First-principles data

Compound; Space group; Case; Method; Remark; Result; measured
CSiO4; F-43m; -; rSCAN; doubtful; hole effective mass (harmonic mean over directions) 1.443 m0; -
ordered Al0.5In0.5N; R-3m; -; PBE; doubtful; hole effective mass (harmonic mean over directions) 0.711 m0; -
ZnGeN2; R-3m; -; PBE; -; "hole effective mass (harmonic mean over directions) 0.641 m0; Voigt–Reuss–Hill shear modulus 111.3 GPa; Young's modulus (Voigt–Reuss–Hill average) 280.5 GPa; C11 399.3 GPa; C12 109.5 GPa"; -
TaCuO3; Cmcm; -; PBEsol; doubtful; hole effective mass (harmonic mean over directions) 2.091 m0; -
rocksalt AgBr; -; +1% (111) biaxial strain, out-of-plane dimension fixed; PW91; doubtful; hole effective mass (harmonic mean over directions) 0.591 m0; unstrained AgBr (Fm-3m): hole mass 1.1 m_e
LiBiTi2O6; R3; +1.5% biaxial strain in the (0001) plane; PBEsol; -; "hole effective mass (harmonic mean over directions) 2.013 m0; strain energy per atom 3.890 meV/atom; mean in-plane stress (negative in compression) 3.999 GPa"; -
MgKCsS2; P-4m2; -; r2SCAN; doubtful; hole effective mass (harmonic mean over directions) 2.700 m0; -
NbScCa2O6; Pmm2; -; PBEsol; doubtful; hole effective mass (harmonic mean over directions) 1.579 m0; -
ordered CsCl0.8I0.2; P4/mmm; -; r2SCAN; doubtful; hole effective mass (harmonic mean over directions) 1.221 m0; -
PbGeSi2O8; P3; -; r2SCAN; -; hole effective mass (harmonic mean over directions) 3.028 m0; -
FeLiP2O7; P2_1; -1% [001] uniaxial strain; PBE; "not the ground state; doubtful"; hole effective mass (harmonic mean over directions) 1.851 m0; -
Al5GaInAs7; Cm; -1% [010] uniaxial strain; vdW-DF-C09; -; hole effective mass (harmonic mean over directions) 0.188 m0; -
Zn3SSe2; P3m1; +1% uniaxial strain along [1-100], other dimensions held; PBEsol; -; "hole effective mass (harmonic mean over directions) 0.256 m0; strain energy per atom 0.627 meV/atom; uniaxial stress (tension positive) 1.155 GPa"; -
SrZnO2; P3m1; at 0.5 GPa; PBE; doubtful; hole effective mass (harmonic mean over directions) 5.385 m0; -
HfSi5N8; Pm; -; PBE; -; hole effective mass (harmonic mean over directions) 1.203 m0; -
SnGe3Se2S2; Pm; -1.5% biaxial strain parallel to (001); GLLB-SC; -; hole effective mass (harmonic mean over directions) 0.375 m0; -